DFT results

When orthorhombic SrCuScSe<sub>3</sub> (Cmcm, #63) is calculated with DFT (r2SCAN), the absolute value of the nuclear quadrupole coupling constant of copper is 3.86 MHz, the highest NQR transition frequency for Cu is 2.02 MHz, the EFG tensor eigenvalue V<sub>zz</sub> for Sc is 0.71 ×10²¹ V/m², the electric field gradient asymmetry η at the scandium nucleus is 0.20, the absolute value of the nuclear quadrupole coupling constant of scandium is 3.76 MHz and the highest NQR transition frequency for Sc is 0.803 MHz.
We ran r2SCAN+rVV10 on MnSbS2Br (C2/m) and found that its electron effective mass is 0.52 m0.
When Heusler Rh2CuSn (Fm-3m) is calculated with DFT (r2SCAN), the D(E<sub>F</sub>) with spin-orbit interaction is 0.39 per eV per atom.
When tetragonal SrIn<sub>2</sub>Al<sub>2</sub> (I4/mmm, #139) is calculated with DFT (r2SCAN), the absolute value of the nuclear quadrupole coupling constant of aluminum is 5.73 MHz and the highest NQR transition frequency for Al is 1.72 MHz.
When tetragonal ordered ScIn<sub>0.75</sub>Ga<sub>0.25</sub> (P4/mmm, #123) is calculated with DFT (r2SCAN), the optical reflectivity R at 450 nm is 51 %, the optical reflectivity R at 550 nm is 48 %, the optical reflectivity R at 633 nm is 48 % and the optical reflectivity R at 650 nm is 47 %.
We ran r2SCAN+U+rVV10 on rhombohedral HgMnCl<sub>6</sub> (R-3m, #166) and found that its basal-plane hole effective mass is 4.3 m0 and its m<sub>h</sub>* along c is 1.8 m0.
We ran DFT (r2SCAN) on Ru2TiGa (P4/mmm) and found that its G is 102 GPa, its Young's modulus is 267 GPa, its Poisson coefficient is 0.31, its density ρ is 9.58 g/cm^3, its bulk modulus is 231 GPa and its A^U is 0.05.
When Hf3NiZn2Al3 (P-62m) is calculated with DFT (r2SCAN), the G is 93.6 GPa, the Young's modulus is 229 GPa, the Poisson coefficient is 0.22, the density ρ is 9.14 g/cm^3, the bulk modulus is 138 GPa and the A^U is 0.51.
We ran DFT (r2SCAN) on rhombohedral magnesium monoxide (R-3m, #166) and found that its C<sub>11</sub> is 354 GPa, its C<sub>12</sub> is 81.0 GPa, its C<sub>13</sub> is 50.3 GPa, its C<sub>33</sub> is 408 GPa, its C<sub>44</sub> is 52.0 GPa and its C<sub>14</sub> is 4.5 GPa.
When monoclinic AgZn<sub>3</sub>(CO<sub>3</sub>)<sub>4</sub> (C2, #5) is calculated with DFT (r2SCAN), the net magnetic moment μ is 0.00 μ_B/atom.
We ran DFT (r2SCAN) on cubic Fe<sub>3</sub>Pt (Fm-3m, #225) and found that its ε<sub>2</sub> at 0.5 eV excluding the intraband (Drude) term is 97, its ε<sub>2</sub> at 0.75 eV excluding the intraband (Drude) term is 56, its ε<sub>2</sub> at 1 eV excluding the intraband (Drude) term is 28, its ε<sub>2</sub> at 1.25 eV excluding the intraband (Drude) term is 25, its ε<sub>2</sub> at 1.5 eV excluding the intraband (Drude) term is 26 and its ε<sub>2</sub> at 2 eV excluding the intraband (Drude) term is 16.
When orthorhombic NaFe<sub>3</sub>O<sub>5</sub> (Pnnm, #58) is calculated with r2SCAN+U, the EFG tensor eigenvalue V<sub>zz</sub> for Na is -1.07 ×10²¹ V/m², the electric field gradient asymmetry η at the sodium nucleus is 0.91, the absolute value of the nuclear quadrupole coupling constant of sodium is 2.69 MHz and the highest NQR transition frequency for Na is 1.52 MHz.
When tetragonal MgRhCu<sub>2</sub> (P4/mmm, #123) is calculated with DFT (r2SCAN), the ⟨ε<sub>2</sub>^inter⟩ (800–2500 nm) is 20.
We ran DFT (r2SCAN) on Ta3Mn2Ru (P4/mmm) and found that its G is 122 GPa, its Young's modulus is 318 GPa, its Poisson coefficient is 0.30, its density ρ is 14.3 g/cm^3, its bulk modulus is 263 GPa and its A^U is 0.26.
When tetragonal La<sub>2</sub>AuAl<sub>7</sub> (P4mm, #99) is calculated with DFT (r2SCAN), the real permittivity ε′ at 633 nm is -3.0 and the ε<sub>2</sub> at 633 nm is 27.
When monoclinic Cs<sub>2</sub>NiVS<sub>4</sub> (C2/c, #15) is calculated with r2SCAN+rVV10, the m*<sub>DOS</sub> (electrons) is 8.6 m0, the CB effective density of states at 300 K is 6.3e+20 cm^-3, the energy separation to the next conduction band of the same spin is 0.00 eV, the hole effective mass is 11 m0, the density of states effective mass of holes is 13 m0 and the valence band effective density of states N<sub>v</sub> at 300 K is 1.2e+21 cm^-3.
We ran r2SCAN+rVV10 on Cs4Al2S5 (P-1) and found that its hole mass m<sub>h</sub> at 14 degrees from [1−10] is 4.3 m0, its hole eff. mass (6° from c) is 7.3 m0 and its hole mass m<sub>h</sub> at 17 degrees from [110] is 38 m0.
When orthorhombic Sb<sub>6</sub>O<sub>13</sub> (Imm2, #44) is calculated with DFT (r2SCAN), the average Bader volume per Sb atom is 12.4 Å3 and the average Bader volume per O atom is 14.6 Å3.
When monoclinic CsMnPO<sub>3</sub>F<sub>3</sub> (P2<sub>1</sub>, #4) is calculated with r2SCAN+U, the bulk modulus K is 34 GPa.
We ran r2SCAN + spin-orbit coupling on cubic Rh<sub>2</sub>CrIn (Fm-3m, #225) and found that its MCA constant is 0.64 MJ/m³ and its magnetic anisotropy energy (MAE) is 0.24 meV per magnetic atom.
When trigonal SrLaTe<sub>2</sub> (P-3m1, #164) is calculated with r2SCAN+rVV10, the bare Drude plasma energy is 2.62 eV, the minimum unscreened plasma energy over polarizations is 0.45 eV, the lowest plasmon energy is 1.36 eV, the width Δ(ħω) of the transparency band above the plasmon is 0.00 eV, the α<sub>s</sub> (opaque sample) is 67 % and the luminous transmittance T<sub>lum</sub> for a 10 nm thin film is 81 %.
When orthorhombic SrCu<sub>2</sub>ZnAl (Imm2, #44) is calculated with DFT (r2SCAN), the Fermi-level density of states is 0.39 per eV per atom.
When PbSbO2Cl (Cmcm) is calculated with DFT (r2SCAN), the electron effective mass along the c axis is 0.30 m0, the electron effective mass along the a axis is 0.33 m0 and the m<sub>e</sub>*[010] is 0.44 m0.
When Sc6Rh2Sn (Immm) is calculated with DFT (r2SCAN), the average Bader volume per Sc atom is 14.9 Å3, the average Bader volume per Rh atom is 30.9 Å3 and the average Bader volume per Sn atom is 40.7 Å3.
We ran DFT (r2SCAN) on tetragonal Mg<sub>2</sub>Ru<sub>5</sub>AlB<sub>2</sub> (P4/mbm, #127) and found that its Fermi-level density of states is 0.71 per eV per atom.
When ScAgIn (P63/mmc) is calculated with DFT (r2SCAN), the normalized volume derivative of the magnetic moment, (V/M)(dM/dV) is 0.16 and the bulk modulus is 79.2 GPa.
We ran DFT (r2SCAN) on tetragonal ZrTiCuIn (P4mm, #99) and found that its net magnetic moment μ is 0.00 μ_B/atom.
We ran DFT (r2SCAN) on tetragonal Ba<sub>2</sub>OF<sub>2</sub> (P4<sub>2</sub>/mcm, #132) and found that its energy spacing of the two uppermost valence bands is 0.00 eV.
We ran DFT (r2SCAN) on CaCuGe3 (I4mm) and found that its ε<sub>2</sub> at 3 eV excluding the intraband (Drude) term is 21 and its ε<sub>2</sub> at 5 eV excluding the intraband (Drude) term is 7.0.
When Y4Ni2Ga5 (P2/m) is calculated with DFT (r2SCAN), the plasma frequency ω<sub>p</sub> is 3.99 eV, the rms band velocity at the Fermi level is 4.45 ×10⁵ m/s, the λ × ρ<sub>0</sub> is 14.9 ×10⁻¹⁶ Ω m², the lowest plasma frequency ω<sub>p</sub> is 2.91 eV, the largest principal value of ω<sub>p</sub> is 5.40 eV and the electrical resistivity times electron mean free path (ρ·λ) for transport along the best axis is 8.97 ×10⁻¹⁶ Ω m².
When monoclinic KEu(SO<sub>4</sub>)<sub>2</sub>·H<sub>2</sub>O (P2<sub>1</sub>/c, #14) is calculated with DFT (r2SCAN), the formation energy per atom is -1.91 eV/atom.
We ran r2SCAN+rVV10 on rhombohedral Ba<sub>3</sub>CeCrS<sub>6</sub> (R-3c, #167) and found that its on-site magnetic moment m_Ce is 0.97 μ_B.